Calculated properties

formula, functional, remark, result
Rh2Ge/AlGaN2(0001) Schottky junction, DFT-r2SCAN, -, interface energy per unit area 1.82 J m-2
film of monoclinic Nb2Se3(10-1) on cubic Ca3SnO(110), r2SCAN+rVV10 with HSE06 band edges, this method failed a lab check: a barrier's change between two metals on one substrate, Ec − EF at the interface 0.74 eV; EF − Ev at the interface -0.49 eV
Al0.5Ga0.5As/AlAs0.8125P0.1875 on GaAs(001), HSE06 with spin–orbit coupling, -, ΔEc (second layer relative to the first layer) -0.360 eV; ΔEv (first layer relative to the second layer) 0.363 eV; calculated Eg(first layer) 1.956 eV; calculated Eg(second layer) 1.959 eV
monoclinic Al2O3(100) on a fcc Rh(110) substrate, r2SCAN+rVV10, this method missed its lab check, static dielectric constant κ of the film's parent bulk crystal perpendicular to the interface 8.03; high-frequency relative permittivity ε∞ of the film's bulk crystal along the interface normal 3.01
Fm-3m Ag(111) on P3121 Te(10-10), r2SCAN+rVV10, this method failed a lab check: work of separation, work of separation W_sep 0.85 J m-2
rhombohedral RhF3(10-14) on a monoclinic Ba3As14(010) substrate, r2SCAN+rVV10, -, work of separation W_sep 2.44 J m-2; shortest interatomic distance across the interface 2.29 Å; interface dipole barrier 2.53 eV
orthorhombic Ag2BaSnS4(001) deposited on tetragonal PtS(101), r2SCAN+rVV10 with HSE06 band edges, -, ΔEv (film relative to the substrate) 0.45 eV; ΔEc (film relative to the substrate) 0.20 eV
Ce(001)/NbB(111) (CrB type) stack, r2SCAN+rVV10, -, work of separation W_sep 3.14 J m-2; work of adhesion (limited to the metal's work of cohesion) 2.92 J m-2; equilibrium wetting angle θeq 0 degrees; interface spacing 2.25 Å
cubic PbSe(110) on a trigonal Te(10-10) substrate, r2SCAN+rVV10, -, work of separation W_sep 0.40 J m-2; shortest interatomic distance across the interface 3.43 Å; interface dipole barrier 0.39 eV
film of face-centered cubic Ag(111) on cubic YN(100), r2SCAN+rVV10 with HSE06 band edges, this method failed a lab check: a barrier's change between two metals on one substrate, Ec − EF at the interface -0.06 eV; EF − Ev at the interface 1.13 eV
a-HfO2 covered by crystalline Zr3TaC4, DFT-r2SCAN, a learned potential made the glass, work function of the separated electrode 3.315 eV; unrelaxed W_sep 1.778 J m-2
rhombohedral NiS(02-21) on a cubic InSb(110) substrate, r2SCAN+rVV10, this method failed a lab check: work of separation, work of separation W_sep 0.71 J m-2